Calculated properties

* Cl on O's site in amorphous InGaZnO4 of low density (5.24 g/cm³): HSE06 (remark: a learned potential made the glass; not checked against measurements) standard deviation σ of the site-resolved reaction energies for filling oxygen vacancies of charge 0 from ½Cl₂ to give defects of charge +1 with the Fermi level at the bottom of the conduction band 0.49 eV, standard deviation σ of the site-resolved reaction energies for filling oxygen vacancies of charge +2 from ½Cl₂ to give defects of charge +1 with the Fermi level at the bottom of the conduction band 0.53 eV